| crystal | symmetry | system | method | DOS within ~0.4 eV of EF [states/eV per atom] |
|---|---|---|---|---|
| Nb2Pt9Au | P4/mmm, tetragonal | neutral platinum vacancy (site 4 of 4), 24-atom cell | HSE06 | 0.322 |